Relaxed structures from a DFT study of Zn on Si's site at the 90° Shockley partial in Si (Fd-3m)

They can include metastable forms and reference structures, such as a clean host or a free molecule. Learned potentials proposed many of the starting structures, and made any amorphous part.

The defect in the dipole's cell (Si575Zn), relaxed in r2SCAN:
576
Lattice="18.8602 -18.9094 0.0129 21.0645 18.9094 -0.0214 0 0 15.3992" pbc="T T T"
Si 19.633 -16.15 0.016
Si 21.822 -15.346 0.018
Si 15.053 -13.016 0.012
Si 21.735 -12.988 0.013
Si 17.277 -12.213 0.014
Si 23.921 -12.157 0.011
Si 10.546 -9.869 0.016
Si 17.256 -9.845 0.011
Si 23.902 -9.814 0.008
Si 19.484 -9.055 0.01
Si 19.523 -6.694 0.01
Si 26.141 -6.686 0.001
Si 8.26 -5.882 0.01
Si 15.071 -5.899 0.005
Si 21.754 -5.9 0.007
Si 28.354 -5.914 0.024
Si 34.827 -3.672 0.007
Si 28.42 -3.565 0.037
Si 15.172 -3.532 0.003
Si 21.867 -3.541 0.006
Si 3.679 -2.754 0.019
Si 17.447 -2.758 0.004
Si 24.106 -2.746 -0.001
Si 17.745 -0.408 0.012
Si 1.077 0.397 0.027
Si 20.259 2.745 0.006
Si 33.973 2.664 0
Si 7.336 2.792 0.001
Si 13.742 2.894 0.016
Si 22.508 3.543 0.006
Si 36.19 3.524 -0.001
Si 15.951 3.603 0.006
Si 16.013 5.938 0.009
Si 22.614 5.902 0.004
Si 29.339 5.856 0.036
Si 31.595 6.636 0.002
Si 18.225 6.704 0.003
Si 24.857 6.682 0.008
Si 18.25 9.049 0.005
Si 24.89 9.049 0.003
Si 11.642 9.065 -0.01
Si 13.847 9.825 0.025
Si 20.456 9.846 -0.001
Si 27.124 9.835 0.015
Si 20.424 12.201 -0.003
Si 27.102 12.209 0.001
Si 16.031 12.912 -0.003
Si 22.631 12.995 -0.006
Si 22.536 15.354 -0.009
Si 18.111 16.127 -0.012
Si 3.344 -0.396 0.08
Si 7.628 0.429 0.071
Si 29.292 3.471 0.058
Si 13.827 12.159 0.058
Si 30.622 -2.785 0.161
Si 13.349 0.611 0.263
Si 31.223 -0.55 0.77
Si 11.134 0.616 1.254
Si 33.396 -0.625 1.729
Si 11.722 -3.425 1.805
Si 10.575 2.868 1.759
Si 16.307 -16.154 1.934
Si 18.51 -15.35 1.94
Si 18.414 -12.992 1.936
Si 25.021 -12.957 1.922
Si 13.888 -12.263 1.937
Si 20.623 -12.2 1.935
Si 13.89 -9.868 1.929
Si 20.596 -9.843 1.932
Si 27.188 -9.815 1.906
Si 16.13 -9.066 1.938
Si 29.406 -9.091 1.926
Si 9.429 -9.041 1.943
Si 22.805 -9.041 1.933
Si 29.406 -6.769 1.933
Si 16.169 -6.689 1.94
Si 22.839 -6.691 1.932
Si 9.436 -6.636 1.93
Si 18.417 -5.909 1.936
Si 25.055 -5.905 1.925
Si 11.688 -5.825 1.869
Si 25.152 -3.553 1.928
Si 4.833 -3.531 1.947
Si 18.526 -3.544 1.939
Si 33.771 -2.919 1.947
Si 20.779 -2.752 1.928
Si 14.061 -2.703 1.908
Si 21.057 -0.401 1.911
Si 27.633 -0.422 1.892
Si 23.331 0.391 1.862
Si 37.685 0.394 1.899
Si 23.613 2.742 1.923
Si 4.07 2.763 1.932
Si 16.965 2.753 1.936
Si 32.715 3.368 1.926
Si 19.192 3.542 1.932
Si 25.899 3.497 1.924
Si 6.222 3.61 1.904
Si 12.709 3.729 1.921
Si 32.713 5.788 1.92
Si 19.296 5.896 1.929
Si 25.98 5.874 1.925
Si 12.732 6.037 1.93
Si 14.947 6.736 1.934
Si 21.518 6.696 1.928
Si 8.34 6.771 1.861
Si 28.259 9.044 1.943
Si 14.953 9.064 1.945
Si 21.555 9.056 1.926
Si 17.156 9.834 1.932
Si 23.778 9.849 1.925
Si 17.125 12.173 1.935
Si 23.755 12.213 1.923
Si 19.312 12.985 1.923
Si 25.978 13.013 1.926
Si 19.214 15.335 1.917
Si 21.398 16.143 1.914
Si 21.066 18.5 1.915
Si 31.596 -5.998 2.016
Si 27.368 -2.778 1.957
Si 7.058 -2.704 1.956
Si 14.531 -0.374 2.009
Si 4.475 0.416 1.999
Si 16.75 0.399 1.959
Si 30.364 2.649 2.025
Si 28.236 6.65 1.97
Si 31.582 -3.666 2.087
Si 6.789 -0.338 2.106
Si 29.821 0.339 2.372
Si 11.235 -0.341 3.463
Si 34.295 0.34 3.709
Si 9.464 3.685 3.694
Si 26.089 -9.067 3.839
Si 12.775 -9.033 3.846
Si 26.096 -6.739 3.85
Si 12.794 -6.633 3.824
Si 24.083 -2.756 3.847
Si 10.661 -2.648 3.753
Si 24.302 -0.402 3.825
Si 36.588 -0.419 3.798
Si 1.09 0.404 3.839
Si 26.52 0.373 3.778
Si 33.982 2.703 3.827
Si 13.683 2.782 3.827
Si 22.516 3.541 3.846
Si 36.205 3.53 3.834
Si 22.624 5.905 3.848
Si 9.447 6.009 3.763
Si 24.868 6.69 3.844
Si 24.907 9.065 3.846
Si 20.416 12.191 3.848
Si 27.144 12.262 3.848
Si 22.621 12.987 3.845
Si 22.52 15.343 3.84
Si 18.117 16.141 3.843
Si 19.637 -16.147 3.866
Si 21.824 -15.342 3.868
Si 15.061 -13.013 3.857
Si 21.728 -12.992 3.861
Si 17.284 -12.215 3.86
Si 23.922 -12.193 3.856
Si 10.546 -9.872 3.862
Si 23.889 -9.85 3.855
Si 17.262 -9.85 3.858
Si 19.487 -9.061 3.857
Si 19.525 -6.701 3.856
Si 28.311 -6.035 3.854
Si 15.057 -5.871 3.863
Si 21.75 -5.904 3.855
Si 8.323 -5.801 3.863
Si 28.336 -3.727 3.865
Si 34.833 -3.63 3.892
Si 15.133 -3.494 3.869
Si 21.856 -3.549 3.851
Si 8.312 -3.386 3.854
Si 3.654 -2.762 3.862
Si 17.428 -2.744 3.865
Si 3.326 -0.403 3.865
Si 17.728 -0.395 3.92
Si 13.433 0.424 3.901
Si 20 0.393 3.869
Si 20.269 2.745 3.855
Si 26.982 2.704 3.878
Si 7.29 2.894 3.856
Si 15.9 3.55 3.856
Si 29.349 5.83 3.916
Si 15.991 5.902 3.858
Si 31.604 6.632 3.853
Si 18.208 6.68 3.853
Si 11.64 6.774 3.851
Si 18.24 9.028 3.852
Si 11.638 9.094 3.858
Si 13.855 9.818 3.875
Si 20.445 9.835 3.851
Si 27.144 9.873 3.857
Si 13.843 12.142 3.905
Si 16.028 12.94 3.868
Si 30.468 -2.86 4.027
Si 29.317 3.432 3.975
Si 7.7 0.604 4.122
Si 29.895 -0.616 4.563
Si 9.904 0.608 5.122
Si 27.684 -0.611 5.537
Si 10.441 2.852 5.627
Si 11.713 -3.434 5.739
Si 33.424 -0.436 5.718
Si 37.711 0.397 5.713
Si 8.352 6.749 5.714
Si 21.109 18.51 5.747
Si 16.295 -16.156 5.787
Si 18.502 -15.357 5.792
Si 18.409 -12.998 5.789
Si 25.018 -12.943 5.796
Si 13.937 -12.208 5.783
Si 20.618 -12.208 5.788
Si 20.586 -9.852 5.786
Si 13.914 -9.832 5.77
Si 27.193 -9.827 5.759
Si 22.794 -9.06 5.78
Si 29.399 -9.064 5.793
Si 9.428 -9.047 5.788
Si 16.15 -9.049 5.781
Si 16.184 -6.682 5.778
Si 22.819 -6.714 5.782
Si 29.399 -6.742 5.801
Si 9.435 -6.645 5.785
Si 31.605 -6.004 5.84
Si 18.429 -5.906 5.781
Si 25.029 -5.943 5.776
Si 11.683 -5.832 5.763
Si 25.092 -3.608 5.779
Si 4.817 -3.544 5.78
Si 18.538 -3.548 5.78
Si 27.299 -2.895 5.77
Si 20.789 -2.752 5.779
Si 33.71 -2.801 5.783
Si 7.028 -2.706 5.77
Si 14.023 -2.697 5.818
Si 21.066 -0.402 5.789
Si 4.309 0.409 5.82
Si 16.596 0.404 5.847
Si 23.301 0.405 5.77
Si 16.952 2.747 5.784
Si 4.071 2.773 5.782
Si 23.595 2.755 5.779
Si 19.186 3.533 5.777
Si 25.866 3.534 5.777
Si 32.855 3.508 5.785
Si 6.229 3.631 5.8
Si 12.655 3.583 5.754
Si 12.7 5.929 5.762
Si 19.294 5.89 5.776
Si 25.967 5.9 5.777
Si 32.781 5.881 5.774
Si 14.913 6.692 5.782
Si 21.519 6.687 5.773
Si 28.221 6.677 5.805
Si 14.937 9.032 5.795
Si 21.554 9.047 5.773
Si 28.254 9.06 5.785
Si 17.148 9.805 5.777
Si 23.777 9.838 5.771
Si 17.129 12.144 5.774
Si 23.75 12.202 5.768
Si 19.31 12.983 5.771
Si 25.969 13.002 5.769
Si 19.225 15.34 5.767
Si 21.409 16.147 5.768
Si 31.583 -3.682 5.891
Si 6.521 -0.372 5.882
Si 14.271 -0.335 5.947
Si 30.63 2.686 5.882
Si 31.243 0.379 6.169
Si 9.811 -0.373 7.309
Si 26.758 0.343 7.536
Si 10.41 -2.681 7.596
Si 24.447 -0.406 7.639
Si 34.519 0.367 7.608
Si 9.46 3.676 7.587
Si 9.438 6 7.641
Si 19.632 -16.149 7.721
Si 21.822 -15.348 7.72
Si 15.066 -12.999 7.715
Si 21.733 -12.99 7.714
Si 17.288 -12.204 7.717
Si 23.919 -12.16 7.712
Si 10.548 -9.864 7.716
Si 17.261 -9.838 7.713
Si 23.898 -9.818 7.708
Si 12.785 -9.053 7.697
Si 19.487 -9.053 7.712
Si 26.106 -9.036 7.685
Si 12.816 -6.667 7.675
Si 19.523 -6.692 7.712
Si 26.131 -6.697 7.7
Si 8.26 -5.882 7.709
Si 15.073 -5.897 7.705
Si 21.752 -5.901 7.709
Si 28.344 -5.93 7.722
Si 28.391 -3.585 7.727
Si 34.82 -3.644 7.676
Si 8.186 -3.508 7.698
Si 15.173 -3.531 7.705
Si 21.86 -3.542 7.71
Si 3.681 -2.753 7.721
Si 17.449 -2.757 7.706
Si 24.094 -2.75 7.702
Si 17.747 -0.408 7.716
Si 36.727 -0.415 7.662
Si 1.079 0.398 7.735
Si 19.989 0.394 7.701
Si 20.258 2.744 7.706
Si 27.015 2.703 7.663
Si 34.008 2.702 7.715
Si 7.335 2.792 7.7
Si 13.741 2.893 7.716
Si 29.322 3.449 7.731
Si 22.504 3.543 7.704
Si 36.218 3.544 7.706
Si 15.95 3.603 7.706
Si 29.353 5.843 7.713
Si 16.013 5.938 7.708
Si 22.613 5.902 7.702
Si 31.605 6.643 7.698
Si 11.643 6.741 7.682
Si 18.226 6.701 7.702
Si 24.855 6.683 7.703
Si 18.251 9.044 7.702
Si 11.642 9.064 7.69
Si 24.889 9.05 7.701
Si 13.851 9.819 7.721
Si 20.456 9.846 7.698
Si 27.122 9.841 7.709
Si 13.834 12.15 7.749
Si 20.425 12.201 7.696
Si 27.101 12.213 7.698
Si 16.028 12.93 7.685
Si 22.632 12.996 7.695
Si 22.539 15.354 7.693
Si 18.111 16.13 7.686
Si 30.605 -2.857 7.85
Si 3.345 -0.395 7.784
Si 7.626 0.429 7.77
Si 13.35 0.61 7.963
Si 31.156 -0.612 8.336
Si 11.134 0.616 8.954
Si 33.347 -0.622 9.363
Si 11.722 -3.425 9.505
Si 10.575 2.867 9.459
Si 16.308 -16.154 9.648
Si 18.512 -15.349 9.647
Si 18.414 -12.992 9.64
Si 25.021 -12.957 9.623
Si 13.89 -12.26 9.638
Si 20.624 -12.199 9.638
Si 13.891 -9.866 9.63
Si 20.597 -9.842 9.634
Si 27.187 -9.816 9.607
Si 16.131 -9.065 9.64
Si 29.405 -9.092 9.626
Si 9.429 -9.041 9.642
Si 22.806 -9.04 9.635
Si 29.406 -6.771 9.633
Si 16.169 -6.688 9.642
Si 22.841 -6.689 9.633
Si 9.436 -6.636 9.63
Si 18.418 -5.908 9.639
Si 25.057 -5.904 9.626
Si 11.688 -5.825 9.569
Si 25.154 -3.552 9.628
Si 4.834 -3.531 9.649
Si 18.526 -3.544 9.642
Si 33.763 -2.912 9.617
Si 20.78 -2.752 9.634
Si 14.06 -2.702 9.608
Si 21.063 -0.401 9.622
Si 27.612 -0.418 9.566
Si 23.34 0.39 9.578
Si 37.693 0.395 9.622
Si 23.614 2.742 9.617
Si 4.071 2.763 9.634
Si 16.965 2.754 9.636
Si 32.721 3.378 9.631
Si 19.192 3.542 9.633
Si 25.899 3.499 9.608
Si 6.223 3.61 9.605
Si 12.709 3.729 9.621
Si 32.714 5.796 9.621
Si 19.296 5.896 9.629
Si 25.979 5.876 9.616
Si 12.732 6.036 9.63
Si 14.947 6.736 9.634
Si 21.519 6.695 9.627
Si 28.235 6.651 9.645
Si 8.34 6.77 9.562
Si 28.259 9.045 9.63
Si 14.953 9.064 9.645
Si 21.555 9.055 9.626
Si 17.157 9.832 9.624
Si 23.778 9.848 9.625
Si 17.126 12.171 9.617
Si 23.756 12.213 9.623
Si 19.312 12.984 9.621
Si 25.978 13.013 9.626
Si 19.215 15.335 9.612
Si 21.398 16.143 9.616
Si 21.071 18.5 9.63
Si 31.604 -6.024 9.711
Si 27.371 -2.775 9.654
Si 7.058 -2.704 9.656
Si 14.532 -0.374 9.71
Si 4.477 0.416 9.701
Si 16.75 0.399 9.662
Si 30.365 2.674 9.715
Si 31.592 -3.703 9.771
Si 6.79 -0.338 9.806
Si 29.804 0.366 9.943
Si 11.234 -0.342 11.162
Si 34.205 0.294 11.408
Si 9.465 3.684 11.394
Si 26.099 -9.053 11.539
Si 12.773 -9.036 11.547
Si 12.793 -6.635 11.525
Si 10.661 -2.649 11.453
Si 24.342 -0.402 11.538
Si 36.545 -0.432 11.496
Si 1.097 0.405 11.546
Si 26.577 0.375 11.495
Si 33.946 2.667 11.541
Si 13.683 2.782 11.527
Si 22.52 3.541 11.545
Si 36.177 3.51 11.54
Si 22.625 5.904 11.547
Si 9.447 6.009 11.463
Si 24.87 6.688 11.542
Si 18.239 9.031 11.549
Si 24.907 9.064 11.544
Si 20.415 12.19 11.546
Si 27.145 12.257 11.546
Si 22.621 12.985 11.545
Si 22.519 15.341 11.54
Si 18.114 16.137 11.537
Si 19.641 -16.146 11.57
Si 21.828 -15.339 11.57
Si 15.046 -13.029 11.56
Si 21.733 -12.987 11.562
Si 17.274 -12.223 11.563
Si 23.926 -12.186 11.557
Si 10.545 -9.874 11.563
Si 17.257 -9.856 11.559
Si 23.897 -9.84 11.555
Si 19.485 -9.063 11.559
Si 19.525 -6.702 11.558
Si 26.114 -6.719 11.55
Si 28.333 -6.005 11.554
Si 15.055 -5.873 11.564
Si 21.752 -5.903 11.557
Si 8.323 -5.803 11.563
Si 28.376 -3.685 11.563
Si 34.836 -3.654 11.555
Si 15.131 -3.495 11.57
Si 21.864 -3.547 11.555
Si 8.312 -3.387 11.554
Si 3.654 -2.764 11.564
Si 24.095 -2.754 11.552
Si 17.426 -2.745 11.567
Si 3.331 -0.404 11.57
Si 17.728 -0.395 11.622
Si 13.431 0.424 11.601
Si 20.002 0.394 11.575
Si 20.271 2.746 11.555
Si 26.972 2.72 11.566
Si 7.291 2.894 11.556
Si 29.281 3.467 11.649
Si 15.9 3.552 11.557
Si 15.991 5.904 11.559
Si 29.334 5.853 11.595
Si 31.595 6.628 11.552
Si 18.207 6.682 11.552
Si 11.64 6.773 11.551
Si 11.637 9.093 11.558
Si 13.855 9.815 11.578
Si 20.445 9.835 11.55
Si 27.146 9.866 11.553
Si 13.842 12.138 11.61
Si 16.031 12.923 11.551
Si 30.532 -2.833 11.699
Si 7.702 0.604 11.822
Si 30.066 -0.54 12.113
Si 9.906 0.608 12.823
Si 27.82 -0.573 13.242
Si 10.442 2.852 13.327
Si 11.712 -3.435 13.438
Si 33.346 -0.59 13.401
Si 37.687 0.388 13.402
Si 8.354 6.752 13.413
Si 21.096 18.507 13.442
Si 16.284 -16.164 13.485
Si 18.494 -15.36 13.491
Si 18.406 -13.001 13.489
Si 25.021 -12.941 13.495
Si 13.908 -12.24 13.483
Si 20.617 -12.207 13.488
Si 13.899 -9.854 13.47
Si 20.59 -9.849 13.485
Si 27.195 -9.823 13.459
Si 16.139 -9.063 13.481
Si 22.8 -9.051 13.479
Si 29.401 -9.06 13.492
Si 9.426 -9.049 13.489
Si 16.177 -6.691 13.478
Si 22.833 -6.703 13.481
Si 29.402 -6.735 13.502
Si 9.434 -6.647 13.485
Si 31.604 -5.992 13.545
Si 18.425 -5.911 13.48
Si 25.047 -5.922 13.476
Si 11.681 -5.833 13.463
Si 18.537 -3.551 13.479
Si 25.131 -3.582 13.478
Si 4.818 -3.548 13.479
Si 27.35 -2.852 13.473
Si 33.756 -2.881 13.479
Si 20.79 -2.753 13.479
Si 7.028 -2.707 13.47
Si 14.02 -2.697 13.518
Si 21.078 -0.404 13.49
Si 4.315 0.41 13.521
Si 16.592 0.405 13.545
Si 23.321 0.402 13.473
Si 16.953 2.748 13.484
Si 4.075 2.774 13.482
Si 23.597 2.754 13.479
Si 32.771 3.429 13.487
Si 19.188 3.536 13.476
Si 25.866 3.534 13.48
Si 6.232 3.632 13.499
Si 12.656 3.583 13.454
Si 32.741 5.833 13.476
Si 12.7 5.929 13.462
Si 19.294 5.894 13.476
Si 25.965 5.9 13.478
Si 14.913 6.694 13.484
Si 21.521 6.687 13.473
Si 28.219 6.674 13.508
Si 14.936 9.033 13.499
Si 21.555 9.047 13.473
Si 28.252 9.057 13.486
Si 17.147 9.805 13.476
Si 23.779 9.835 13.472
Si 17.127 12.144 13.472
Si 23.75 12.2 13.467
Si 19.309 12.979 13.47
Si 25.971 12.997 13.469
Si 19.217 15.335 13.464
Si 21.403 16.145 13.465
Si 31.583 -3.664 13.601
Si 6.524 -0.373 13.582
Si 14.268 -0.335 13.646
Si 30.462 2.67 13.568
Zn 31.194 0.437 13.989
Si 9.813 -0.373 15.009
Si 26.812 0.346 15.242
Si 10.41 -2.681 15.295
Si 24.48 -0.405 15.339
Si 36.691 -0.425 15.34
Si 34.449 0.32 15.276
Si 9.461 3.677 15.286
Si 9.438 6 15.34
Si 12.781 -9.057 15.397
Si 26.111 -9.028 15.384
Si 12.815 -6.67 15.374
Si 8.186 -3.509 15.397
Si 19.986 0.395 15.393
Si 27.005 2.711 15.377
Si 11.643 6.741 15.381
